First-principles data

Compound & Symmetry & Case & Functional & Remark & Result \\
\hline
VAlO3 & P21/m & (100) surface, 19.6 Å film & HSE06 & not the ground state & EA 3.5 eV \\
TiRuAl5 & P4/mmm & - & PBEsol & - & DOS within ~0.4 eV of E$_F$ 0.437 states/eV per atom \\